First-principles data

Calculations on α-FeSi2 on BeTe(110) with r²SCAN yield an interfacial energy σ of 2.00 J m-2.

Calculations on CaI2 (0001) [P-3m1]/Si3Ge (110) [P-4m2] [diamond structure (100)] with r2SCAN+rVV10 yield a minimum interfacial distance of 2.84 angstrom and an interfacial dipole of -0.568 eV.

Calculations on CaCdAsF (space group P4/nmm) with HSE06 yield a computed E_g^dir of 1.61 eV and a computed energy gap including spin-orbit interaction of 1.51 eV.

Calculations on Os(0001) on Ti-ended PbTiO3(100) (tetragonal perovskite structure) with r2SCAN+rVV10 yield an interfacial separation of 2.10 angstrom.

Calculations on CoPt (001) [P4/mmm]/ZrS2 (0001) [P-3m1] with r2SCAN+rVV10 yield a minimum interfacial distance of 2.21 angstrom and an interfacial dipole of -0.838 eV.

Calculations on B6P (01-12) [R-3m] grown on B6As (01-12) [R-3m] with r2SCAN+rVV10 with HSE06 band edges yield a valence band offset (film relative to the substrate) of -0.0835 eV and a conduction band offset (film relative to the substrate) of -0.272 eV.

With r2SCAN with HSE06 band edges, we obtain for a Ti3Pt/Al2O3 gate stack (remark: a learned potential made the glass; doubtful) a Schottky barrier height for holes of 4.56 eV.

Calculations on NaCl (100) [Fm-3m] grown on LaAlO3 (110) [Pm-3m] with r2SCAN+rVV10 with HSE06 band edges yield a valence band offset (film relative to the substrate) of -0.922 eV and a conduction band offset (film relative to the substrate) of 0.895 eV.

With r2SCAN+rVV10, we obtain for RuAl (110) [Pm-3m]/GeSe (100) [Pnma] (remark: this method failed a lab check: work of separation) a work of separation W_sep of 1.94 J m-2.

Calculations on P63/mmc Ru(10-10) on P4/nmm PbClF(001) with r2SCAN+rVV10 yield a minimum interfacial distance of 2.40 angstrom and an interfacial dipole of 0.292 eV.

With r2SCAN+rVV10, we obtain for Ir (100) [Fm-3m]/CaS (100) [Fm-3m] (remark: this method failed a lab check: work of separation) a work of separation W_sep of 1.58 J m-2.

Calculations on TlInO2(OH)2 (space group Pm) with derived from HSE06 and from an estimate of the branch point (r2SCAN) yield a shifted branch-point energy relative to the conduction band minimum of 1.000 eV.

With r2SCAN+rVV10, we obtain for Fm-3m MgO(100) on Pm-3m SrZrO3(100) a work of separation W_sep of 1.93 J m-2, a minimum interfacial distance of 2.21 angstrom and an interfacial dipole of 0.471 eV.

With r²SCAN, we obtain for hexagonal WC (space group P-6m2) a bulk modulus B_0 of 404 GPa. When it is measured, the bulk modulus is 439 GPa (hexagonal).

With r2SCAN+rVV10, we obtain for Ta3Al2C (100) [P4_132]/InNbO4 (11-1) [P2/c], fit 2 a minimum interfacial distance of 1.78 angstrom and an interfacial dipole of -0.120 eV.

Calculations on the MoSi2 (110)/ZrS2 monolayer contact with r2SCAN+rVV10 with HSE06 band edges (remark: this method failed a lab check: a barrier's change between two contacts, against spectra) yield a Schottky barrier height for electrons of 0.351 eV and a Schottky barrier height for holes of 1.64 eV.